Computed values

HSE06 + spin-orbit coupling run on AlAsP (12.5% P)/AlAs, (001) orientation, at the in-plane lattice constant of GaAs finished: electron barrier from the first layer into the second = 0.051 eV, hole barrier from the first layer into the second = -0.053 eV, calculated first layer's gap = 1.974 eV, calculated second layer's gap = 1.971 eV
a dielectric-dependent hybrid + spin-orbit coupling run on KNbO3/Sr0.5Pb0.5TiO3 on KTaO3(001) (remark: this method failed a lab check: barrier for electrons) finished: electron barrier from the first layer into the second = 0.585 eV
HSE06 + spin-orbit coupling run on ZnO/Mg0.375Zn0.625O on Al0.25Ga0.75N(0001) finished: electron barrier from the first layer into the second = 0.514 eV, calculated first layer's gap = 2.451 eV, calculated second layer's gap = 3.324 eV
HSE06 + spin-orbit coupling run on SiGe (68.75% Ge)/Si, (110) orientation, at the in-plane lattice constant of Si0.9375Ge0.0625 finished: electron barrier from the first layer into the second = -0.162 eV, hole barrier from the first layer into the second = 0.716 eV, calculated first layer's gap = 0.553 eV, calculated second layer's gap = 1.107 eV